DFT results

Task: estimate the DFT-r2SCAN result for an O atom (bonded to 4 In; 3.84 Å from the defect) at interstitial H (charge +1; as a hydroxyl; nearest metals In at 2.6 Å, Zn at 2.6 Å, In at 2.6 Å, Ga at 2.7 Å and Zn at 2.9 Å) in InGaZnO4 quenched into the amorphous state at 3 K ps⁻¹ (remark: such values missed their lab check; a learned potential made the glass; includes a lasting rearrangement of the glass).
Answer: ¹⁷O quadrupole coupling constant (C_Q) 1.46 MHz and asymmetry η_Q of the quadrupole coupling tensor 0.35